DFT results

Task: estimate the r²SCAN on HSE06 geometries result for B on Si's site in β-Si3N4 (P63/m) (charge 0, spin 1/2, about Cs symmetry, nucleus: N with 3 Si at 1.74 to 1.75 Å, 2.81 Å from the atom with the most spin, mean of 2 alike) (remark: in a test radical the isotropic part was over 25% off the all-electron value).
Answer: isotropic ¹⁴N hyperfine coupling a 7.40 MHz and axial ¹⁴N hyperfine coupling b (A∥ = a + 2b) 5.27 MHz

Task: estimate the r²SCAN on HSE06 geometries result for the V_Ga-Al_Ga associate in GaN (gallium mononitride) (charge -2, spin 1/2, about C1 symmetry, nucleus: N with 4 Ga at 1.95 to 1.97 Å, 2.97 Å from the atom with the most spin) (remark: in a test radical the isotropic part was over 25% off the all-electron value).
Answer: isotropic ¹⁴N hyperfine coupling a 5.34 MHz and axial ¹⁴N hyperfine coupling b (A∥ = a + 2b) 2.09 MHz

Task: estimate the DFT-HSE06 result for the V_Al-B_Al associate in AlN (aluminium nitride) (charge 0, spin 3/2, about C1 symmetry, nucleus: N with 3 Al at 1.85 Å, 3.42 Å from the atom with the most spin).
Answer: isotropic ¹⁴N hyperfine coupling a 9.81 MHz, axial ¹⁴N hyperfine coupling b (A∥ = a + 2b) 7.28 MHz, quadrupole coupling eQVzz/h of ¹⁴N 2.93 MHz, field-gradient asymmetry η 0.01, net spin on the atom (in its Voronoi cell) 0.465 electrons and net s spin on the atom (in its PAW sphere) 0.016 electrons